{"compound": "bare ZrN(100) following oxygen adsorption, 14.3 × 10¹⁴ cm⁻² O added", "system": "reaction 1/2 O2(g) → O(surface), lateral cell area of 0.84 nm²", "method": "r2SCAN+rVV10", "remark": "not checked against measurements; a rebuilt layer, which a real surface needn't reach; the slab may be too thin", "coverage-averaged reaction energy, 0 → this coverage [eV]": -3.95, "avg. reaction energy, initial coverage 9.5 nm⁻², final coverage as stated [eV]": -3.40}
{"compound": "clean (001)-oriented monoclinic HfO₂ surface", "system": "surface Hf atom (bonded to 5 O, and to 3 F of the adsorbate; 1.1 Å below the adsorbate-free surface's top heavy atom) beside intact adsorbed WF6, 0.95 nm⁻² coverage", "method": "PBEsol ΔSCF on r2SCAN+rVV10 geometries", "remark": "its lab check passed, but had no case like this; the surface is metastable, as it has a lower form; at best metastable, as a reacted form is lower; a bond of the surface opens; less sure for a transition metal in a compound", "hafnium 4f7/2 core-electron binding energy shift (ΔCEBE) from the same level in the substrate [eV]": 0.57}